DFT results

At the DFT-PBEsol level, a neutral Ni vacancy in Co2PdNi (P-6m2) (36-atom cell) shows a density of states within about 0.4 eV of the Fermi level of 1.156 states/eV per atom, a spin polarisation near the Fermi level of -67.44 % and a largest spin moment on one atom of 1.863 μB.
At the r2SCAN+D3(BJ) level, Ta9As2Te16 (P1) (middle pair) shows a density of states within about 0.4 eV of the Fermi level of 0.356 states/eV per atom.
According to DFT (r2SCAN), Pt-site Ir (Ir_Pt) in CaYPt2 (Fm-3m) (1/16 substitution) has a density of states within about 0.4 eV of the Fermi level of 0.395 states/eV per atom.
At the DFT-PBEsol level, BaNi4O8 (R-3m) shows a density of states within about 0.4 eV of the Fermi level of 0.662 states/eV per atom, a spin polarisation near the Fermi level of 54.20 % and a largest spin moment on one atom of 0.719 μB.